First-principles data

formula & symmetry & case & method & net magnetic moment μ [Bohr magnetons per atom] \\
\hline
Fe2TlSe2 & I4/mmm & - & TM & 1.11 \\
Rh$_{2}$NiGe & No. 225 & (110) surface plane, t$_{film}$ = 8.3 Å & SOGGA & 0.31 \\
Co$_{2}$Pt & No. 62 & (100) surface plane, t$_{film}$ = 10.3 Å & r2SCAN meta-GGA & 1.45 \\
FeCo$_{4}$Al$_{5}$ & No. 123 & - & DFT-LDA & 0.01 \\
Fe$_{2}$Pt$_{2}$Ni$_{3}$ & No. 12 & (100) surface plane, t$_{film}$ = 12.2 Å & BEEF-vdW & 1.22 \\
GeCr$_{2}$VSe$_{2}$S$_{4}$ & No. 1 & - & DFT (PBEsol) & 0.72 \\
TiMoAl4 & Imma & - & r2SCAN meta-GGA & 0.08 \\
MnFe3Ni & I4mm & (110) surface, 7.9 Å film & WC & 1.94 \\
LaPdMnGe2 & I-4m2 & (100) surface, 4.2 Å film & LDA+SOC & 0.58 \\
Mn2Ga3 & P4/m & (100) surface, 9.0 Å film & HISS & 1.57 \\
YMnFeGe2 & I-4m2 & (100) surface, 5.8 Å film & r²SCAN+rVV10 & 1.16 \\
BaMoF$_{6}$ & - & slab model of the (11-20) surface, roughly 11 angstroms thick, using the ordered phase's crystallographic axes, outermost fluorine atoms replaced by chlorine & DFT (PBEsol) & 0.25 \\